Calculated properties

DD-r2SCAN gives a technetium-on-silicon substitution in zinc-blende GeSi (alloy with ordered site occupancy, spin-only moment 1 μ_B at charge state 0, 0 μ_B at charge state -1) (remark: such values missed their lab check) an emission FWHM at 0 K for electron capture in charge state 0 of 0.09 eV and a full width at half maximum of the emission band at 0 K for hole capture at charge -1 of 0.09 eV.